Computed values

| formula | space group | case | method | remark | result | experiment |
|---|---|---|---|---|---|---|
| Ba3MgAg2 | P4/mmm | - | PBEsol+D3(BJ) | - | electronic DOS in a window of about ±0.4 eV centered on the Fermi energy 0.909 states/eV per atom | - |
| tetrataenite (FeNi) | - | - | LDA | - | electronic DOS in a window of about ±0.4 eV centered on the Fermi energy 0.986 states/eV per atom; spin polarisation of the electronic states near the Fermi level -22.79 %; largest local magnetic moment (spin contribution) 2.493 μ_B | Fe0.5Ni0.5 (alloy, Fm-3m): ordered moment 2.54 μB (single crystal, for Fe, 300 K, disordered, neutron scattering) |
| monoclinic niobium tungsten palladium silicide NbWPd$_2$Si$_2$ | P2$_1$/m | Pt$_{Pd}$ (site 1 of 2), 1 out of 8 | LDA | - | electronic DOS in a window of about ±0.4 eV centered on the Fermi energy 0.500 states/eV per atom | - |
| tetragonal ZnSnBi$_2$ intermetallic | I-42d | In$_{Sn}$, 1 out of 8 | r2SCAN | - | electronic DOS in a window of about ±0.4 eV centered on the Fermi energy 0.165 states/eV per atom | - |
| TiAl3-type Pd3In | I4/mmm | Y substituting for In, 20% Y | mBEEF | - | electronic DOS in a window of about ±0.4 eV centered on the Fermi energy 0.478 states/eV per atom | - |
| orthorhombic Fe$_4$Co$_2$Pt$_5$Ni$_5$ intermetallic | Amm2 | Ag$_{Pt}$ (next to 2 Co, 4 Fe, 2 Ni and 4 Pt), 1 out of 10 | r2SCAN | - | electronic DOS in a window of about ±0.4 eV centered on the Fermi energy 0.562 states/eV per atom; spin polarisation of the electronic states near the Fermi level -45.02 %; total spin magnetic moment of the cell 43.49 μ_B; largest local magnetic moment (spin contribution) 3.336 μ_B | - |
| tetragonal RuPt$_6$Pd intermetallic | P4/mmm | Co$_{Pd}$, 1 out of 4 | HSE06 | doubtful: the cells may be in different spin or electronic states, so their differences needn't come from the stated change | electronic DOS in a window of about ±0.4 eV centered on the Fermi energy 0.814 states/eV per atom | - |
| rock-salt NpP | - | Se$_{P}$, x_Se = 25% | BEEF-vdW | - | electronic DOS in a window of about ±0.4 eV centered on the Fermi energy 2.517 states/eV per atom; spin polarisation of the electronic states near the Fermi level 87.70 %; total spin magnetic moment of the cell 15.94 μ_B; largest local magnetic moment (spin contribution) 3.800 μ_B | - |
| tetragonal TiKF$_2$Cl$_2$ | P4/mmm | - | OFR2 | - | electronic DOS in a window of about ±0.4 eV centered on the Fermi energy 0.384 states/eV per atom; spin polarisation of the electronic states near the Fermi level 98.99 %; largest local magnetic moment (spin contribution) 0.900 μ_B | - |
| trigonal SnGeSi | P-3m1 | neutral Sn$_{Si}$, simulation box of 24 atoms | WC | - | electronic DOS in a window of about ±0.4 eV centered on the Fermi energy 0.211 states/eV per atom | - |
| tetragonal Y$_2$Pd$_2$Ga intermetallic | P4/mbm | neutral v$_{Pd}$, simulation box of 30 atoms | optPBE-vdW | - | electronic DOS in a window of about ±0.4 eV centered on the Fermi energy 0.627 states/eV per atom | - |
| LaNiO3 | R-3c | Y substituting for La, 1 in 8 | r2SCAN | - | electronic DOS in a window of about ±0.4 eV centered on the Fermi energy 0.116 states/eV per atom; spin polarisation of the electronic states near the Fermi level 92.13 %; total spin magnetic moment of the cell 8 μ_B; largest local magnetic moment (spin contribution) 1.029 μ_B | - |
| BaAuSbSe3 | P21/m | - | PBEsol | - | electronic DOS in a window of about ±0.4 eV centered on the Fermi energy 0.115 states/eV per atom; arithmetic mean of the Voigt and Reuss shear moduli 16.98 GPa; VRH-averaged elastic modulus E 45.08 GPa; Poisson's ratio (Hill) 0.328; longitudinal sound velocity v$_l$ (polycrystalline) 3.025 km s⁻¹; polycrystalline transverse sound velocity 1.532 km s⁻¹ | - |
| tetragonal PdNiCuSn intermetallic | I-4m2 | Bi$_{Sn}$, 1 out of 8 | r2SCAN+rVV10 | - | electronic DOS in a window of about ±0.4 eV centered on the Fermi energy 0.446 states/eV per atom | - |
| Ag2CuSnSe4 | I-4 | Co substituting for Cu, 1 in 4 | r2SCAN+rVV10 | - | electronic DOS in a window of about ±0.4 eV centered on the Fermi energy 0.471 states/eV per atom; spin polarisation of the electronic states near the Fermi level 2.98 %; total spin magnetic moment of the cell 2.838 μ_B; largest local magnetic moment (spin contribution) 2.337 μ_B | - |
| monoclinic BiSn$_2$In$_4$Co$_4$Sb | Pm | - | LDA | - | electronic DOS in a window of about ±0.4 eV centered on the Fermi energy 0.765 states/eV per atom | - |